{"compound": "forsterite (magnesium orthosilicate)", "method": "derived from r²SCAN and from diffusion Monte Carlo on cohesion (with LDA's fixed nodes)", "DMC cohesive energy density [eV/Å³]": 0.562}